Computed values

- N₂Se₂Sr₅ in C2/m, No. 12: PET-MAD-S 1.6 (machine-learned potential) formation energy per atom -1.4 eV per atom
- CrPd₃Pt₁₂ in P4/mmm, No. 123: rVV10 (remark: doubtful: it includes the strain energy of another functional's geometry) formation energy per atom 0.0 eV per atom